When a Ca-for-Al substitution in α-alumina [R3̄c, #167] (charge 0, spin 1/2, about C1 symmetry, nucleus: Al with 6 O at 1.80 to 2.15 Å, 1.86 Å from the atom with the most spin) is calculated with HSE (remark: the isotropic part lacks core polarization), the isotropic ²⁷Al hyperfine coupling a is -24.1 MHz and the axial ²⁷Al hyperfine coupling b (A∥ = a + 2b) is 0.54 MHz.
We ran DD-PBE0 on HSE06 geometries on an Au-for-Al substitution in wurtzite aluminum nitride [P6₃mc, #186] (charge +2, spin 1, about C3v symmetry, nucleus: Al with 4 N at 1.87 to 1.96 Å, 3.11 Å from the atom with the most spin, mean of 3 alike) (remark: the isotropic part lacks core polarization) and found that its isotropic ²⁷Al hyperfine coupling a is 2.13 MHz and its axial ²⁷Al hyperfine coupling b (A∥ = a + 2b) is 0.35 MHz.